a single Au adatom on monolayer WSe2 under 1.5% of biaxial tension; DFT (PBEsol) (remark: the same calculation in r2SCAN+rVV10 missed its lab check on barriers); surface migration energy by the hopping mechanism, easiest direction 0.102 eV
a single Pt adatom on Al(111) under 1.5% of biaxial compression; DFT (PBEsol) (remark: not checked against measurements); surface migration energy by the hopping mechanism, easiest direction 0.093 eV; exchange-mechanism migration barrier of the adatom at the surface 0.493 eV
isolated Zn_ad on Cl:Si(100)-(2×1) (one Si–Cl bond per dimer atom); rev-vdW-DF2 (remark: the same calculation in r2SCAN+rVV10 missed its lab check on barriers; it may desorb before it hops); surface migration energy by the hopping mechanism, easiest direction 0.419 eV
isolated palladium adatom on a two-layer pseudomorphic palladium film on the (110) surface of tungsten; RPBE (remark: not checked against measurements; the added element's arrangement is assumed); surface migration energy by the hopping mechanism, easiest direction 0.394 eV; exchange-mechanism migration barrier of the adatom at the surface 1.007 eV
Ru/1T-PtSe2 monolayer (single adatom); DFT (PBEsol) (remark: the same calculation in r2SCAN+rVV10 missed its lab check on barriers); surface migration energy by the hopping mechanism, easiest direction 0.925 eV
lone manganese adatom on monolayer WS2; r2SCAN+rVV10 (remark: this method missed its lab check on barriers; functionals disagree on its spin); surface migration energy by the hopping mechanism, easiest direction 0.142 eV
single Zn adatom on clean Ge(100)-p(2×2) with buckled dimers; HSE06//r2SCAN+rVV10 (remark: the same calculation in r2SCAN+rVV10 missed its lab check on barriers); surface migration energy by the hopping mechanism, easiest direction 0.466 eV; second-lowest directional hopping barrier for surface diffusion 0.629 eV
a single Os adatom on bare α-Al2O3(0001); DFT (PBEsol) (remark: the same calculation in r2SCAN+rVV10 missed its lab check on barriers); surface migration energy by the hopping mechanism, easiest direction 0.509 eV